Calculated properties

| Formula | Symmetry | System | Theory | Remark | Result |
|---|---|---|---|---|---|
| RbPH | P1 | in the unit cell of CsPH | SCAN | doubtful | hole mass (harmonic mean over directions) 2.877 m_e |
| In5C3P | P63mc | - | DFT-LDA | - | density of states within about 0.4 eV of the Fermi level 0.104 states/eV per atom |